Computed values

Sr3Pt4Si2 (C2/m, #12) / r²SCAN / calculated band gap 0.00 eV
Na2NiPtO4 (P2/m) / r2SCAN+U / energy of formation -1.37 eV/atom
Ti5In6 (Immm) / r²SCAN (remark: metallic, and in good metals electrons carry most of the heat) / bulk over shear modulus 2.05 / longitudinal sound speed 4.47 km/s / transverse sound speed 2.43 km/s / mean sound speed 2.71 km/s / Debye temperature 297 K / minimum lattice thermal conductivity 0.70 W/(m K)
Zr5Ga2Si2 (Cmce, #64) / r²SCAN / nearest neighbours (Si–Si) 2.46 Å / nearest neighbours (Zr–Si) 2.72 Å / nearest neighbours (Zr–Ga) 2.80 Å